Formula & Symmetry & Case & Functional & Binding energy (p-type limit, E$_{F}$ = E$_{v}$, energy released on pairing) [eV] & Binding energy (E$_{F}$ = E$_{v}$ + E$_{g}$/2, energy released on pairing) [eV] & Binding energy (n-type limit, E$_{F}$ = E$_{c}$, energy released on pairing) [eV] & Binding energy (neutral defects, energy released on pairing) [eV] \\
\hline
alpha-alumina & R$\bar{3}$c & Mg–Zn complex (Mg$_\text{Al}$–Zn$_\text{Al}$) & HSE06 & -0.03 & -0.46 & -0.46 & 0.42 \\